DFT results

compound & symmetry & case & functional & result \\
\hline
NiPdCo & #12 & - & PET-OMat-S (machine-learned potential) & heat of formation 0.02 eV per atom \\
Sr$_2$TeBr$_2$(11$\bar{2}$0) slab & #164 & 4.7-Å-thick slab & DFT-PBEsol & E$_{surf}$ 0.36 J m⁻² \\
PdIrLa$_2$ & #123 & Co atom occupying an Ir lattice site ($\mathrm{Co_{Ir}}$), 1 out of 8 & vdW-DF3-opt1 & DOS within ~0.4 eV of E$_F$ 0.635 states/eV per atom \\
Ag$_6$SrAs$_2$ & #123 & neutral As vacancy defect ($\mathrm{v_{As}}$), 36-atom supercell & DFT-r2SCAN & DOS within ~0.4 eV of E$_F$ 0.278 states/eV per atom \\
Al$_3$Ga$_2$Sr$_2$Ba & #194 & Tl atom occupying a Ga lattice site ($\mathrm{Tl_{Ga}}$), 1 out of 8 & PET-OMat-S (machine-learned potential) & substitutional energy 0.27 eV \\
TaRu3 & P63/mmc & neutral Ru vacancy, 24-atom cell & HISS & DOS within ~0.4 eV of E$_F$ 0.706 states/eV per atom \\
Cu$_4$Ni$_3$Co & #35 & neutral Co vacancy defect ($\mathrm{v_{Co}}$), 32-atom supercell & DFT-r2SCAN & DOS within ~0.4 eV of E$_F$ 0.813 states/eV per atom; spin polarization ratio near the Fermi energy -56.75 %; cell spin magnetic moment 11.71 Bohr magnetons; largest single-site spin moment (m$_{max}$) 2.037 Bohr magnetons \\
Hg$_2$AgI$_5$ & #1 & neutral Ag vacancy defect ($\mathrm{v_{Ag}}$), 32-atom supercell & DFT-PBEsol & average outward displacement of the defect's nearest neighbors 0.060 Å; largest host-atom relaxation distance 1.574 Å \\
Sc$_4$MgC$_2$S & #187 & - & PET-OMat-S (machine-learned potential) & bulk modulus B 72 GPa \\
AlCo$_2$Fe$_2$ & #166 & - & DFT-r2SCAN & length of lattice vector a 4.004 Å; c lattice constant 12.52 Å; calculated density 7.353 g/cc; average nearest-neighbor distance ⟨d$_{NN}$⟩ 2.428 Å; separation of the closest pair of atoms 2.418 Å \\
PdHfGe & #186 & neutral Ge on the Pd site ($\mathrm{Ge_{Pd}}$), 36-atom supercell, elemental reference states & DFT-PBEsol & formation energy E$_f$ 2.17 eV \\
CsCrSe2 & R-3m & Cl substituting for Se, 1 in 14 & DFT-PBEsol & cell spin magnetic moment 22 Bohr magnetons; largest single-site spin moment (m$_{max}$) 3.179 Bohr magnetons \\